{"formula": "fluorinated anatase TiO2(101), with 5.2 terminal F and 5.2 bridging F per nm², after replacing 3.4 O per nm² by 2 F each", "case": "1.16 nm² cell", "xc": "r2SCAN+rVV10", "remark": "a rebuilt layer, which a real surface needn't reach; from a provisional projection", "⟨ICOHP⟩ before modification (intact back bonds to F and O, surface Ti receiving 1 added F) [eV]": -3.99, "average ICOHP of intact back bonds to F and O after modification, for surface Ti bonded to 1 added F [eV]": -4.56}